## 4H-SiC(000-1), with one H on each top C atom, after adsorbing 24.4 O per nm², reaction 1/2 O2(g) → O(surface), 0.98 nm² cell
rev-vdW-DF2//r²SCAN+rVV10 results
remark: r2SCAN+rVV10 missed its lab check on metals; a rebuilt layer, which a real surface needn't reach; on the hexagonally stacked one of this polytype's two terraces
mean reaction energy (from zero up to this coverage): -3.04 eV
mean reaction energy (from 12.2 per nm² up to this coverage): -2.94 eV

## interstitial hydrogen near the interface between HfO₂ and Si(001), 0.8 Å into the amorphous HfO2 from interface 2, the lower (001) face of Si against HfO2, bonded to 1 O at charge +1, bonded to 2 Hf at charge -1
HISS results
remark: one site in one model; shallow levels aren't counted; its depth differs with its charge
stable charge with the Fermi level at the VBM of Si: 1 e
stable charge with the Fermi level at the CBM of Si: -1 e

## zinc-blende ZnS (space group F-43m), P on S's site, charge +3, C1 symmetry, local vibrational mode: the 3rd highest of 4 found about its light atoms, mostly of atoms other than the defect's P, in a phonon gap
RPBE at r²SCAN's lattice results
remark: its lab check passed, but had no case like this; the defect has a further local mode, which wasn't calculated; the cell may be too small
harmonic wavenumber (64-site cell, one k-point): 265 cm-1

## InGaZnO₄ (space group P2/m), substitutional Si on the Ga site complexed with a Zn antisite on the Ga site, cation-ordered structure, total magnetic moment 1 μB for q = +1 and 0 μB for q = 0
HSE06 + one-dimensional multiphonon theory results
remark: from an extrapolated curve; such values missed their lab check badly, and real capture can be far faster
direct multiphonon capture cross-section at 300 K (hole capture at charge 0): 1.8e-15 cm²
direct multiphonon capture cross-section at 150 K (hole capture at charge 0): 1.6e-15 cm²
direct multiphonon capture cross-section at 450 K (hole capture at charge 0): 2e-15 cm²
direct multiphonon capture coefficient at 300 K (hole capture at charge 0): 1.5e-08 cm³/s
activation energy of the capture cross-section near 300 K (hole capture at charge 0): 0.01 eV

## ionization equilibrium [Mg(NO₃)(H₂O)₅]⁺ ⇌ H⁺ + [Mg(NO₃)(OH)(H₂O)₄] in aqueous media, ligand, in any protonation state: nitrate
r²SCAN-D4/SMD//B3LYP-D4 with no outer waters and a literature proton hydration energy results
remark: the same calculation in ωB97M-V/SMD missed its lab check; the method's mean absolute error on like measurements is 4.0 log units
pKa at 25 °C: 12.8

## Zn-O bond cleavage in Zn(OH)(H₂O)₂-OSn(OH)₃ (a cluster model for In, Ga, Zn or Sn oxides such as IGZO or ITO) by OH⁻ in aqueous solution, hydrolysis reaction, 3 additional explicit waters, etchant concentration 1 mol/L
ωB97M-V/SMD//B3LYP-D4 results
remark: this method missed its lab check; the metal has fewer neighbors than in many solids, so may react far more easily than its film; the metal may hold too few waters; ωB97M-V's barriers on metals are below measured ones; forms with a further bridge, which can be much lower, were left out
Gibbs energy barrier at 25 °C (largest rise from the reactants or any minimum reached first): 35.4 kJ/mol
log10 of the Eyring rate per bond in s⁻¹ (25 °C, 1 mol/L of etchant): 6.6

## shorted FeCAP made of (001)-oriented Pca21 Hf₀.₅Zr₀.₅O₂ and (100)-oriented, oxygen-terminated RuO₂ electrodes, 8 cation planes thick, ordered alloy, rutile RuO2 strained to fit the film, abrupt single-domain model, polarization counted from cubic fluorite, with 1/2 O added and 1/2 H added for each outermost cation at its top interface, polarized away from the top interface
TASK on r²SCAN+rVV10 geometries results
remark: not checked against measurements; sensitive to spin; the film became distorted at an interface
out-of-plane electric field in the film (negative if it opposes the polarization): -10.3 MV/cm

## reaction of NH₂OH with SiH(OH)(SiH₃)₂ in water to give SiH(OH)(ONH₂)(SiH₃) and SiH₄, non-ionized species at 1 mol·L⁻¹ in pure water, solvent not modeled explicitly
r²SCAN-D4/SMD//B3LYP-D4 results
remark: checked against only a few measurements
Gibbs energy of reaction at 25 °C: -93.6 kJ/mol